{"formula": "tetragonal Zn2SnO4", "sg": "P4122", "case": "Ba incorporated on the Sn sublattice (BaSn)", "xc": "r²SCAN with HSE06 band edges", "remark": "the host's gap may be too narrow; the carriers probably lie mostly on the host's atoms", "(-/2-) double acceptor level above the valence band [eV]": 1.96, "(-/2-) double acceptor level below the conduction band [eV]": 1.31}
{"formula": "α-Al2O3", "sg": "R-3c", "case": "Mg–Mg defect pair (MgAl–MgAl), in its lowest form at each charge", "xc": "HSEsol", "remark": "not checked against measurements", "(0/-) acceptor level above the valence band [eV]": 0.81, "pressure coefficient of the energy separation from the VBM up to the (0/-1) level [meV/GPa]": -2, "rate of change with pressure of EC − ET for the (0/-1) level [meV/GPa]": 52}
{"formula": "an adatom of K on free-standing monolayer 1T-SnSe2", "xc": "r²SCAN+rVV10", "remark": "a shallow level, mostly set by the cell's size; depends on the cell's size; such values missed their lab check", "(+/0) donor level above the valence band [eV]": 0.80, "(+/0) donor level below the conduction band [eV]": 0.30, "(+1/0) charge transition level relative to the vacuum level [eV]": -5.53}
{"formula": "rutile GeO2", "case": "Si–Ga defect pair (SiGe–GaGe), in its lowest form at each charge", "xc": "DD-r²SCAN", "remark": "not checked against measurements", "(0/-) acceptor level above the valence band [eV]": 0.96, "pressure coefficient of the energy separation from the VBM up to the (0/-1) level [meV/GPa]": -6, "rate of change with pressure of EC − ET for the (0/-1) level [meV/GPa]": 58}